Simulation summary

(1 0 0) Eu1 Si6 surface [Cmcm, orthorhombic], Eu1 Si6 termination above Eu1 Si6 / r²SCAN / γ<sub>surf</sub> 0.88 J/m²
(0 0 1) O8 P2 Sr1 Ti1 surface [C2/m, monoclinic], a half layer of Sr termination above O / r²SCAN / γ<sub>surf</sub> 0.80 J/m²
(1 0 0) Ba2 Cd2 Cu2 S5 surface [C2/m, monoclinic], Ba termination above S / r²SCAN / γ<sub>surf</sub> 0.53 J/m²
Ba4P2O [Cmce], (110) surface, ending in half a plane of O over P / r2SCAN+rVV10 / γ<sub>surf</sub> 0.66 J/m²
(10-10) As2 Sc3 Te1 surface [P6<sub>3</sub>/mmc, hexagonal], 0.5 Te (out of ScTe) termination above Sc (out of ScAs), As (out of ScAs), ScTe<sub>0.5</sub> (out of ScTe) and ScAs / r²SCAN / γ<sub>surf</sub> 0.91 J/m²
(1 0 -1) K4 Na2 O15 Si6 surface [C2/c, monoclinic], K termination above K, Na, O, O, O and Si / r²SCAN / γ<sub>surf</sub> 0.64 J/m²
Sc5Bi4Te [I4/m], (100) surface, ending in half a plane of ScTe over ScBi / r2SCAN+rVV10 / γ<sub>surf</sub> 0.83 J/m²
Ba2Au3 [Cmcm], (021) surface, ending in BaAu over Au / r²SCAN / γ<sub>surf</sub> 0.66 J/m²
SrYCuSe2S [Cmcm], (130) surface, ending in Cu over SrS / r²SCAN / γ<sub>surf</sub> 0.51 J/m²
(0001) Ba3 O8 Ta2 surface [R-3m, rhombohedral], Ba termination above 3 O / r²SCAN / γ<sub>surf</sub> 0.71 J/m²
(1 0 -1) Ca1 O11 P4 surface [P2<sub>1</sub>/c, monoclinic], a half layer of O termination above a half layer of O and PO / r²SCAN / γ<sub>surf</sub> 0.63 J/m²
(1 1 0) Ba4 Bi3 surface [I-43d, cubic], a half layer of Ba termination above Bi / r2SCAN+rVV10 / γ<sub>surf</sub> 0.56 J/m²